{"compound": "KCaCO3F", "system": "(11-20)-oriented film, ≈8 Å thick, O → S substitution at the outermost O sites", "method": "PBE", "electron affinity (EA) [eV]": 1.95}
{"compound": "AlInO3", "space_group": "#161", "system": "(11-20)-oriented surface, film thickness 5.2 Å", "method": "LDA", "electron affinity (EA) [eV]": 5.37}